HSE06 predicts that rhombohedral Zr4Ni4Cu3In3Sn (space group R3m) has a total magnetic moment per atom of 0.00 μ_B/atom. r²SCAN predicts that Hf4B4BiS (space group P-6m2) has a total magnetic moment per atom of 0.00 μ_B/atom. r²SCAN predicts that monoclinic CaMgN (space group C2/m) has a total magnetic moment per atom of 0.00 μ_B/atom. r²SCAN gives tetragonal barium silicide (space group I4_1/amd) a total magnetic moment per atom of 0.00 μ_B/atom. GGA-PBEsol gives La2AlI3 (space group P-3m1) a total magnetic moment per atom of 0.00 μ_B/atom. r²SCAN predicts that cubic Al2Sn2O7 (space group Fd-3m) has a total magnetic moment per atom of 0.00 μ_B/atom. r²SCAN predicts that tetragonal AlBN2 (space group I-42d) has a total magnetic moment per atom of 0.00 μ_B/atom. r2SCAN+rVV10 predicts that 6H-GaAs (space group P63mc) has a total magnetic moment per atom of 0.00 μ_B/atom. r2SCANh predicts that tetragonal Cu2CdTiTe4 (space group I-42m) has a total magnetic moment per atom of 0.00 μ_B/atom. r²SCAN predicts that monoclinic Ba2Ti3O8 (space group C2/m) has a total magnetic moment per atom of 0.00 μ_B/atom. r²SCAN predicts that monoclinic Ag2AsS3 (space group Cm) has a total magnetic moment per atom of 0.00 μ_B/atom. GGA-PBEsol gives trigonal MgSi9C9 (space group P3m1) a total magnetic moment per atom of 0.00 μ_B/atom.